Q: What does transition-state theory on r2SCAN+rVV10 give for the reaction OH* + HCOOH → O2CH* + H2O on amorphous SiO2 with 4.1 OH per nm² (1.45 nm² cell, gas at 10 Pa) (remark: this method missed its lab check on sticking probabilities; a higher saddle may lie on the way; an unconfirmed saddle; one patch of a glass that a learned potential made; other bonds change too; the slab has a lower form; with estimated vibrations)?
A: The Arrhenius Ea of the reaction from the adsorbed state at 250 °C is 0.89 eV, the log10(A / s⁻¹) for the reaction from the adsorbed state at 250 °C is 11.9, the log10 of the first-order rate constant for reaction of the adsorbed species, in s⁻¹, at 250 °C is 3.3, the log10 of the reverse rate constant in s⁻¹ at 250 °C is 7.0 and the log10 of the reactive sticking probability at 250 °C is -6.2.

Task: estimate the HSE06 on r2SCAN geometries result for a Ga atom (bonded to 4 O; 3.57 Å from the defect) at an O vacancy (charge +2; the missing O was bonded to 1 In, 1 Ga and 1 Zn; nearest metals In at 2.2 Å, Zn at 2.7 Å, Ga at 2.8 Å, Zn at 3.0 Å and Zn at 3.2 Å) in reduced-density amorphous InGaZnO4 (ρ = 5.24 g cm⁻³) (remark: such values missed their lab check; a learned potential made the glass).
Answer: C_Q(⁷¹Ga) -18.0 MHz

Task: estimate the HSE06 result for the F interstitial (F_i) in monoclinic hafnium oxide (space group P2_1/c, no. 14).
Answer: r_min(F–Hf), charge state q = -1 2.12 angstrom